{"formula": "LaTaO4", "sg": "Pbca", "case": "holes", "xc": "HSE06 + SOC", "highest power factor over relaxation time (300 K) [×10¹⁰ W/(m K² s)]": 16, "highest power factor over relaxation time (600 K) [×10¹⁰ W/(m K² s)]": 32, "highest power factor over relaxation time (900 K) [×10¹⁰ W/(m K² s)]": 37}
{"formula": "Ti2NbSi2 (titanium niobium silicide)", "sg": "P4/mbm", "xc": "DFT (r2SCAN)", "resistivity rise at 300 K [% per K]": 0.41, "resistivity at 77 K [μΩ cm]": 1.6, "resistivity of 8nm wire along best of three axes at 300 K [μΩ cm]": 33, "current weighted mean free path at 300 K [nm]": 9.5, "Drude lifetime at 300 K [fs]": 21, "electronic thermal conductivity by Wiedemann Franz at 300 K [W/(m K)]": 38}